First-principles data

Within DFT-HSE06, O-site N in amorphous Ga-Zn mixed oxide ([Ga]:[Zn] = 1:1) (O site, d(O–Ga) = 1.83, 1.84 Å and d(O–Zn) = 1.98 Å in the pristine structure, EF = E_CBM, chemical potentials from ½N2 and ½O2) (remark: a learned potential made the glass; not checked against measurements, and a related check on crystals missed; one site in one model) is found to have a formation energy of the defect in the +1 charge state of 7.12 eV and a formation energy of the defect in the -1 charge state of 3.13 eV.